Simulation summary

## bare tungsten(110), (cyclopentadienyl)tris(dimethylamido)hafnium adsorbed on a full inhibitor layer of butanal (bound by butanal → C4H7O* + ½ H2; 4.0 per nm²), less one molecule per cell,, 1.48 nm² supercell
rev-vdW-DF2//r²SCAN+rVV10 results
remark: not checked against measurements
molecular adsorption energy (negative if bound): -0.82 eV